{"compound": "Hf2Sn2S5Se2Te", "space_group": "P1, triclinic", "method": "DFT (PBE)", "average distance between Hf and its 6 nearest neighbours [Å]": 2.665}
{"compound": "HfSi3O8", "space_group": "Immm, orthorhombic", "method": "DFT (PBEsol)", "average distance between Hf and its 6 nearest neighbours [Å]": 2.012}
{"compound": "hafnium zirconium titanium oxide HfZrTi2O8", "space_group": "C2, monoclinic", "method": "DFT (PBEsol)", "average distance between Hf and its 6 nearest neighbours [Å]": 2.058, "average distance between Zr and its 6 nearest neighbours [Å]": 2.074}
{"compound": "HfWN2O2", "space_group": "C2/m", "method": "DFT (PBEsol)", "average distance between Hf and its 6 nearest neighbours [Å]": 2.141}
{"compound": "HfZrTa2Nb2N6", "space_group": "Cm, monoclinic", "method": "DFT (PBE)", "average distance between Hf and its 6 nearest neighbours [Å]": 2.241, "average distance between Zr and its 6 nearest neighbours [Å]": 2.272}
{"compound": "Sn4Ge2HfSiO16", "space_group": "Fmmm, orthorhombic", "method": "r2SCAN meta-GGA", "average distance between Hf and its 6 nearest neighbours [Å]": 2.099}
{"compound": "HfVO4", "space_group": "P21/c", "method": "DFT (PBEsol)", "average distance between Hf and its 6 nearest neighbours [Å]": 2.068}
{"compound": "HfGeZrTiO8", "space_group": "Pm, monoclinic", "method": "DFT (PBEsol)", "average distance between Hf and its 6 nearest neighbours [Å]": 2.072, "average distance between Ge and its 6 nearest neighbours [Å]": 1.943}
{"compound": "HfZrSn2S4Se4", "space_group": "C2/m, monoclinic", "method": "PBE+D3(BJ)", "average distance between Hf and its 6 nearest neighbours [Å]": 2.636, "average distance between Zr and its 6 nearest neighbours [Å]": 2.655}
{"compound": "CaBaHfZrO6", "space_group": "Pm, monoclinic", "method": "r2SCAN meta-GGA", "average distance between Hf and its 6 nearest neighbours [Å]": 2.080, "average distance between Zr and its 6 nearest neighbours [Å]": 2.100}
{"compound": "calcium hafnium tin oxide Ca4Hf3SnO12", "space_group": "P-1, triclinic", "method": "DFT-LDA", "average distance between Hf and its 6 nearest neighbours [Å]": 2.055}
{"compound": "Hf3S4Se2", "space_group": "C2/m", "method": "PBE+D3(BJ)", "average distance between Hf and its 6 nearest neighbours [Å]": 2.584}
{"compound": "Pb4HfZrSn2O12", "space_group": "Amm2, orthorhombic", "method": "DFT (PBE)", "average distance between Hf and its 6 nearest neighbours [Å]": 2.092}
{"compound": "HfZrSn4S8Se4", "space_group": "Cm, monoclinic", "method": "r²SCAN+D3(BJ)", "average distance between Hf and its 6 nearest neighbours [Å]": 2.604, "average distance between Zr and its 6 nearest neighbours [Å]": 2.624}
{"compound": "Hf5ZrCN5", "space_group": "Cm", "method": "r2SCAN meta-GGA", "average distance between Hf and its 6 nearest neighbours [Å]": 2.267, "average distance between Zr and its 6 nearest neighbours [Å]": 2.307}
{"compound": "hafnium zirconium tungsten oxide HfZrW2O10", "space_group": "P1, triclinic", "method": "DFT-LDA", "average distance between Hf and its 6 nearest neighbours [Å]": 2.083}
{"compound": "HfZr2SSe5", "space_group": "Cm, monoclinic", "method": "PBE+D3(BJ)", "average distance between Hf and its 6 nearest neighbours [Å]": 2.630, "average distance between Zr and its 6 nearest neighbours [Å]": 2.673}
{"compound": "HfZrTa4Nb6N12", "space_group": "Cm, monoclinic", "method": "DFT (PBEsol)", "average distance between Hf and its 6 nearest neighbours [Å]": 2.238, "average distance between Zr and its 6 nearest neighbours [Å]": 2.254}